Calculations on a sulfur-on-bromine substitution (S_Br) (site 1 of 2) in ordered LiBr0.5Cl0.5 [Imma, No. 74] (1 of 8 replaced) with WC yield a total spin magnetic moment of the cell of 1 μ_B and a largest on-site spin moment of 0.707 μ_B. Calculations on H substituting for O in rutile TiO2 [P42/mnm] (1 in 16) with PBEsol (remark: doubtful) yield a total spin magnetic moment of the cell of 0.281 μ_B and a largest on-site spin moment of 0.035 μ_B. Calculations on a lead-on-gallium substitution (Pb_Ga) (site 3 of 3) in Al4 Ga3 P7 [R3m, No. 160] (1 of 9 replaced) with r2SCAN (remark: doubtful) yield a total spin magnetic moment of the cell of 0.250 μ_B and a largest on-site spin moment of 0.027 μ_B. With vdW-DF-cx, we obtain for a lead-on-indium substitution (Pb_In) in Ba3 F2 In2 O5 [I4/mmm, No. 139] (1 of 4 replaced) (remark: doubtful) a total spin magnetic moment of the cell of 0.122 μ_B and a largest on-site spin moment of 0.029 μ_B. With PBEsol, we obtain for an antimony-on-germanium substitution (Sb_Ge) (site 1 of 5) in ordered Si1.75Ge1.25N4 [P1, No. 1] (1 of 5 replaced) a total spin magnetic moment of the cell of 0.998 μ_B and a largest on-site spin moment of 0.214 μ_B. Calculations on an aluminum-on-silicon substitution (Al_Si) (site 2 of 2) in Ge1 N4 Si2 [Cc, No. 9] (1 of 8 replaced) with LAK yield a total spin magnetic moment of the cell of 1 μ_B and a largest on-site spin moment of 0.101 μ_B. Calculations on a neutral P vacancy (site 2 of 5) in GaAl4P5 [Cm] (30-atom cell) with PBE+D3(BJ) (remark: doubtful) yield a total spin magnetic moment of the cell of 0.467 μ_B and a largest on-site spin moment of 0.043 μ_B. Calculations on a bismuth-on-sulfur substitution (Bi_S) in lithium sulfide [Immm, No. 71] (biaxial ε_∥ = +3.6% on (110), doping level 1/8) with HSEsol (remark: doubtful) yield a total spin magnetic moment of the cell of 0.251 μ_B and a largest on-site spin moment of 0.095 μ_B. With PBEsol, we obtain for a neutral vacant arsenic site (Va_As) in As1 Cl2 Cs1 Sr2 [P-6m2, No. 187] (cell size N_atoms = 24) (remark: doubtful: the moment doesn't fit the electron count, so bands are partly filled on this k-mesh) a total spin magnetic moment of the cell of 0.778 μ_B and a largest on-site spin moment of 0.030 μ_B. Calculations on a nitrogen-on-sulfur substitution (N_S) in Mo1 S1 Te1 [P-3m1, No. 164] (-0.8% biaxial strain in the (0001) plane (indexed on the ordered cell), 1 in 8) with HSE03 (remark: doubtful) yield a total spin magnetic moment of the cell of 0.500 μ_B and a largest on-site spin moment of 0.124 μ_B. Calculations on an antimony-on-germanium substitution (Sb_Ge) (site 1 of 2) in ordered Ge2.5Si0.5N4 [I-4, No. 82] (1 of 10 replaced) with PBEsol (remark: doubtful) yield a total spin magnetic moment of the cell of 0.411 μ_B and a largest on-site spin moment of 0.078 μ_B. Calculations on the neutral bromine self-interstitial (Br_i) in rhombohedral chromium tribromide (cell size N_atoms = 32) with rev-vdW-DF2 yield a total spin magnetic moment of the cell of 23 μ_B and a largest on-site spin moment of 2.903 μ_B. With r2SCAN, we obtain for a nitrogen-on-oxygen substitution (N_O) in α-quartz silica (1 of 18 replaced) a total spin magnetic moment of the cell of 1 μ_B and a largest on-site spin moment of 0.582 μ_B. Calculations on Pb substituting for Sb (site 1 of 2) in a sheet of ScBiSb2Te6 (1 in 4) with r2SCAN+rVV10 (remark: doubtful: the moment doesn't fit the electron count, so bands are partly filled on this k-mesh) yield a total spin magnetic moment of the cell of 0.777 μ_B and a largest on-site spin moment of 0.062 μ_B. Calculations on a neutral Al-on-Ni antisite (14-fold site) in IrCo2Ni3Al6 [I4/mmm] (24-atom cell) with RPBE (remark: doubtful) yield a total spin magnetic moment of the cell of 2.24 μ_B and a largest on-site spin moment of 0.495 μ_B. Calculations on a chlorine-on-sulfur substitution (Cl_S) (site 2 of 2) in Pt3 S4 Se4 Sn1 [P2/m, No. 10] (12.5% Cl doping) with PBE0 (remark: doubtful) yield a total spin magnetic moment of the cell of 0.500 μ_B and a largest on-site spin moment of 0.247 μ_B.